formula  symmetry  system  functional  remark  isotropic ¹⁷O hyperfine coupling a [MHz]  axial ¹⁷O hyperfine coupling b (A∥ = a + 2b) [MHz]  quadrupole coupling eQVzz/h of ¹⁷O [MHz]  net spin on the atom (in its Voronoi cell) [electrons]
α-aluminum oxide  R-3c  complex formed by a zinc substitutional on aluminum and a hafnium substitutional on aluminum, charge +1, spin 1/2, about C1 symmetry, nucleus: O with 4 Al at 1.86 to 1.99 Å, 2.4 Å from the atom with the most spin  PBEsol on HSE06 geometries  HSE06, which gave the structure, may spread the hole too far  -6.87  -12.0  2.42  0.074
monoclinic HfO2  P21/c  La on Hf's site next to W on Hf's site, charge -1, spin 1, about C1 symmetry, nucleus: O with 1 W at 2.00 Å, 1 Hf at 2.03 Å and 1 La at 2.41 Å, 2.0 Å from the atom with the most spin  DD-PBE0 on HSE06 geometries  -  0.21  -2.60  -3.04  0.066